Calculated properties

compound	case	functional	remark	result
bromellite (beryllium oxide)	F substituting for O (FO), defects of charge +1 at 1×10²⁰ cm⁻³, no scattering by free electrons or holes, mean over crystal directions	HSE06 (partly with r²SCAN force constants) + T-matrix and Boltzmann transport	the same calculation in r2SCAN missed its lab check on dopants that give free carriers; the defect's scattering is probably a little low	lattice thermal conductivity at 300 K with defect scattering from force-constant changes only 261 W/(m·K)
BCl3 on the fluorinated β-Ga2O3(010) surface carrying 2.9 terminal and 8.7 bridging F atoms per nm²	associative (non-dissociative) adsorption at 0.73 nm⁻²	HSE06-D3//r²SCAN+rVV10	not checked against measurements; the surface is metastable, as it has a lower form	electronic adsorption energy ΔE_ads, exothermic negative -1.49 eV